Calculations on an inhibitor layer of octylphosphonic acid (bound by OctPO3H2 + OH* → PC8H18O3* + H2O) on model SiOCH: methylated a-SiO2, 2.8 Si-CH3 nm⁻², 1.4 OH nm⁻² (A = 1.45 nm² per cell) with r2SCAN+rVV10 (remark: this method missed its lab check on layers' densities and losses; another form might fill its gaps; one patch of a glass that a learned potential made; the slab may have a lower form) yield a saturation density of molecules, until sites are exhausted or further molecules bind over 0.7 eV more weakly than the first of 0.7 molecules per nm².

Calculations on a Hf atom (bonded to 5 O at 2.05 to 2.15 Å; 2.2 Å from the defect's centre; 2.8 Å into the amorphous HfO2 from the electrode's outer plane) at an O vacancy (1.8 Å into the amorphous HfO2 from the electrode's outer plane) in a stack of a-HfO2 between two Ti3AlC(001) contacts with r2SCAN ΔSCF (remark: atoms' shifts narrowly missed their lab check; one small model of the interface; the stack's own moments are left out; without the defect, a final state screened by an electron from the metal, up to 1 eV under the poorly screened one; a final state screened by an electron from the metal, up to 1 eV under the poorly screened one; the frozen core made Hf's shifts 21% too large in test molecules) yield a ΔE_B(Hf 4f) relative to the same atom in the defect-free system of -0.33 eV.

With r2SCAN molecular dynamics, we obtain for one impact of a neutral 4 eV Xe atom on adsorbate-free Pt(111) (incidence angle 45° from the surface normal, impact parameters 0.70 and 1.57 Å to two top-layer Pt atoms, slab at 0 K, depth measured from the topmost host atom, positive inward) (remark: one trajectory, not a mean) an E_kin,slab(t = 1.3 fs) of 0.00 eV, an E_kin,slab(t = 27.2 fs) of 0.00 eV, an E_kin,slab(t = 53.7 fs) of 0.00 eV, an E_kin,slab(t = 80.2 fs) of 0.00 eV, an E_kin,slab(t = 107.5 fs) of 0.02 eV and an E_kin,slab(t = 137.1 fs) of 0.13 eV.

Calculations on a Zn atom (neighbours O at 1.92, 2.00, 2.02 and 2.04 Å; nearest metal Zn at 2.74 Å; 2.19 Å from the defect) at an O vacancy (charge +1; the missing O was bonded to 1 Ga and 3 Zn; nearest metals Zn at 1.6 Å, Zn at 1.9 Å, Zn at 2.2 Å, Ga at 3.2 Å and Zn at 3.2 Å) in amorphous gallium zinc oxide with an atomic Ga:Zn ratio of 1:2 with DFT (r2SCAN) (remark: a learned potential made the glass; this form is never the stable one in HSE06) yield a s contribution to the local spin moment in the PAW sphere of 0.004 electrons, a p-orbital spin population in the atom's PAW sphere of 0.006 electrons and a d-orbital spin population in the atom's PAW sphere of 0.014 electrons.

With ωB97M(2)//PBE0-D3(BJ), we obtain for the gas-phase reaction AlH2(SMe) → AlH + MeSH (remark: not checked against measurements; the program warned about an electronic state) a single-step enthalpy barrier at 298 K of 272.8 kJ/mol.

With ωB97X-D3(BJ), we obtain for gaseous LaMe⁻ (doublet, anion of: methyllanthanum) a La–C distance of 2.501 Å.

With LDA on rescaled PBEsol geometries, we obtain for the [01-1]-oriented step edge, as found on vicinal surfaces inclined toward (111), on the (211) face of molybdenum [Im-3m] (non-reconstructed, one atomic layer in height) (remark: the same calculation in r2SCAN+rVV10 missed its lab check; not converged with the slab's thickness or the k-mesh; depends on the convention for the terraces' area, here their perpendicular projection) a step line energy normalised by that of a step running along [-111] of 1.12 and an isolated-step energy per unit length (extrapolated from terrace widths of 6.3 to 14.4 Å) of 82.2 meV/Å.

Calculations on *SiH3N(C(CH3)(NCH3))(CH3) dissociation to *Me-amd + *SiH3 on the Si termination of RhSi(011) (MnP-type cell with b < a < c) (Me-amd: N,N'-dimethylacetamidinate) with RPBE//rev-vdW-DF2 (remark: a lower path, on which other bonds change too, may exist; it probably has a faster way to split; only an estimate, as no saddle converged) yield a barrier height from the adsorbed reactant to the transition state of 0.54 eV and an E_TS − E(gas-phase reactant) of 0.41 eV.

Calculations on a surface O atom (bonded to Hf, and to Hf of the adsorbate; accepting an H bond from O; level with the adsorbate-free surface's top heavy atom) beside the adsorbed product of the step O-Hf(NEtMe)3* → O-HfH(NEtMe)2* + MeN=CHMe (earlier: Hf(NEtMe)4 binds at O-H and loses NEtMe as HNEtMe) on HfO2(-111) (monoclinic, hydroxylated, 2.3 terminal OH nm⁻² + 2.3 bridging OH nm⁻²) (at a coverage of 0.76/nm²) with HSE06 ΔSCF on r2SCAN+rVV10 geometries (remark: its lab check passed, but had no case like this; the product may have lower forms) yield an O 1s binding energy (referenced to the vacuum level of the adsorbate-free surface, calibrated to one measured line) of 535.09 eV and a ΔBE(O 1s) vs. the substrate peak of -0.10 eV.

Calculations on W on the Li site (W_Li) in ferroelectric LN with DD-RSH-CAM (remark: spin-orbit coupling matters here, and is left out; less sure for a partly filled d or f shell; an unsure finite-size correction) yield an E(4+/5+) - E_VBM of 4.11 eV and an E_CBM - E(4+/5+) of 2.19 eV.

Calculations on the reaction N-H* + HfI4 → N-HfI3* + HI on AlN(0001) with every outermost Al atom capped, 75% by NH2 and 25% by NH3 (1.00 nm² supercell, gas pressure 10 Pa) with transition-state theory on HSE06-D3(BJ)//r2SCAN+rVV10 (remark: r2SCAN+rVV10 missed its lab check on sticking probabilities; the adsorbed by-product has given its proton to another atom; the polar slab has an unscreened field) yield a lg(r_net / s⁻¹) per site, competing pathways excluded, T = 150 °C of 4.0, a lg(r_net / s⁻¹) per site, competing pathways excluded, T = 250 °C of 3.9, a lg(r_net / s⁻¹) per site, competing pathways excluded, T = 350 °C of 3.9 and a lg(r_net / s⁻¹) per site, competing pathways excluded, T = 450 °C of 3.9.

With PBE0-D3(BJ)/SMD//B3LYP-D4, we obtain for the aqueous cleavage of the Ga-P bond of Ga(OH)2(H2O)-PH2 (a cluster model of GaP) by water (2 further explicit waters, in pure water, hydrolysis) (remark: this method missed its lab check; includes the metal's uptake of water; the metal may hold too few waters) a ΔG of the reactant complex vs. separated reactants (25 °C) of -11.5 kJ/mol, a Gibbs free energy change from the isolated reactants to the first transition state, which involves hydrogen transfer, at 25 °C of 46.4 kJ/mol, a relative Gibbs free energy of the intermediate at 25 °C (bond not yet cleaved, nothing new on the metal centre apart from water, separated reactants = 0) of 16.7 kJ/mol and a product-complex free energy at 25 °C, referenced to the free reactants of -4.4 kJ/mol.